With DFT (r2SCAN), we obtain for MgCN2 (P63/mmc) a volume of 10.8 Å³ per atom. With AM05, we obtain for Be4FeGe (F-43m) a volume of 8.7 Å³ per atom. Calculations on TiGeO4 (Cmmm) with rigid-ion Morse (force field) yield a volume of 9.9 Å³ per atom. Calculations on HfNbGaC (P-6m2) with TM yield a volume of 15.0 Å³ per atom. Calculations on Hf3Pt (Pm-3n) with TM yield a volume of 19.1 Å³ per atom. Calculations on RbK4CuBi2 (R-3m) with PET-MAD-S 1.6 (machine-learned potential) yield a volume of 38.0 Å³ per atom. With DFT (r2SCAN), we obtain for HfTa2SiC4 (P3m1) a volume of 13.6 Å³ per atom. With PET-OMat-S+D3(BJ) (machine-learned potential), we obtain for AgCdPS4 (I-4) a volume of 23.6 Å³ per atom.